Computed values

[r²SCAN+rVV10] AcCdIn (space group P63mc), (10-13) surface: specific surface energy = 1.1 J m-2
[r2SCAN meta-GGA] monoclinic Tb2Sc3S7 (space group C2/m, #12): current spin polarization P (majority minus minority) = 0.00 %, ratio of the largest to the intermediate principal plasma frequency = 2.2
[r2SCAN meta-GGA] hexagonal NaY2SeS2 (space group P63/mmc, #194): RMS Fermi velocity v_F,rms = 4.33 10⁵ m/s, Drude plasma frequency for E ∥ a = 3.36 eV, plasma frequency ω_p along b = 3.36 eV, plasma frequency along the c axis = 1.00 eV
[r2SCAN meta-GGA] rhombohedral Pb2ZrGeO6 (space group R3m, #160): total magnetic moment per atom = 0.0 μB per atom
[r²SCAN+rVV10] half-Heusler HfCoBi (331) surface, spin-unpolarized (remark: may be polar): specific surface energy = 2.0 J m-2
[HSE06 hybrid DFT] AsP7 (space group P1): calculated band-gap energy = 1.7 eV
[HSE06 hybrid DFT] triclinic CdSnGeAsP (space group P1, #1): total magnetic moment per atom = 0.0 μB per atom
[r2SCAN meta-GGA] Cu4In2Sn (space group Cmcm), (111) surface: specific surface energy = 0.8 J m-2